Calculated properties

Crystal; Symmetry; Case; Theory; Result; experiment
InIrNiSc; F-43m; -; DFT-r2SCAN; "density of states N(E) averaged over approximately EF ± 0.2 eV 0.588 states/eV per atom; mean carrier speed at the Fermi energy 4.818 10⁵ m/s; ħω_p (directional average) 5.270 eV; mean ρ0 × λ over crystal directions 10.06 10⁻¹⁶ Ω m²"; -
Sc2AgGa3; Pmm2; at 8 GPa; vdW-DF3-opt1; density of states N(E) averaged over approximately EF ± 0.2 eV 0.550 states/eV per atom; -
PtS3SeW; Cm; -; DFT-r2SCAN; density of states N(E) averaged over approximately EF ± 0.2 eV 0.504 states/eV per atom; -
SeSiTh; I4/mmm; -; DFT-PBEsol; density of states N(E) averaged over approximately EF ± 0.2 eV 0.168 states/eV per atom; -
WP2 (tungsten diphosphide); Cmc21; (001) biaxial strain, ε = +1%; r²SCAN+SOC; "density of states N(E) averaged over approximately EF ± 0.2 eV 0.181 states/eV per atom; E(ε) − E(0) 3.823 meV atom⁻¹; average in-plane stress (tensile positive) 4.037 GPa"; -
WC; Fm-3m; on the lattice of TiC; r²SCAN-L; density of states N(E) averaged over approximately EF ± 0.2 eV 0.521 states/eV per atom; -
Rh5Zn; P4/mmm; -; DFT (LDA); density of states N(E) averaged over approximately EF ± 0.2 eV 1.191 states/eV per atom; -
D022 Pt3V; -; uniaxially strained by +1.5% along [110]; WC; "density of states N(E) averaged over approximately EF ± 0.2 eV 0.952 states/eV per atom; mean carrier speed at the Fermi energy 2.977 10⁵ m/s; spin polarization around the Fermi energy 30.00 %; highest spin moment of any atom 0.564 Bohr magnetons"; unstrained Pt3V (phase not stated): ordered moment 1 μB (for V, 1.7 K, atomically ordered)
Au5Sn; R32; -; mBEEF; density of states N(E) averaged over approximately EF ± 0.2 eV 0.269 states/eV per atom; -
KMoCl6; R-3; -; DFT (LDA); "density of states N(E) averaged over approximately EF ± 0.2 eV 0.666 states/eV per atom; spin polarization around the Fermi energy 90.14 %; highest spin moment of any atom 0.782 Bohr magnetons"; -
Ce2Ru2Zn; Immm; -; vdW-DF-cx; density of states N(E) averaged over approximately EF ± 0.2 eV 1.415 states/eV per atom; -
CaAg4P2; Cmmm; at 2.5 GPa; SOGGA; density of states N(E) averaged over approximately EF ± 0.2 eV 0.239 states/eV per atom; -
P2Pd2Ta; P-3m1; keeping the ZrPd2P2 lattice; DFT (LDA); density of states N(E) averaged over approximately EF ± 0.2 eV 0.526 states/eV per atom; -
Sr2CuO4; I4/mmm; at 16 GPa; DFT-PBEsol; density of states N(E) averaged over approximately EF ± 0.2 eV 0.334 states/eV per atom; -
CuGaZr; F-43m; -; DFT-PBEsol; "density of states N(E) averaged over approximately EF ± 0.2 eV 0.073 states/eV per atom; VRH shear modulus G 64.94 GPa; polycrystalline Young's modulus (Hill) 166.1 GPa; elastic stiffness coefficient c11 213.8 GPa; elastic stiffness coefficient c12 80.70 GPa; elastic stiffness coefficient c44 63.88 GPa"; -
Heusler Fe2GaTi; -; -; DFT (LDA); "density of states N(E) averaged over approximately EF ± 0.2 eV 0.961 states/eV per atom; mean carrier speed at the Fermi energy 1.998 10⁵ m/s; spin polarization around the Fermi energy -61.48 %; highest spin moment of any atom 0.466 Bohr magnetons"; -